Computed values

compound & case & functional & remark & ¹⁷O QCC (C_Q) [MHz] \\
\hline
non-crystalline InGaZnO$_{4}$ formed by cooling at 270 kelvin per picosecond & O atom (bonded to 4 Zn; 3.76 Å from the defect) at interstitial H (charge -1; as H on metal; nearest metals Zn at 1.7 Å, In at 1.8 Å, Zn at 2.9 Å, Ga at 3.2 Å and In at 3.4 Å) & HSE06 on r2SCAN geometries & such values missed their lab check; a learned potential made the glass; usually not the lowest form at this charge; includes a lasting rearrangement of the glass & 1.91 \\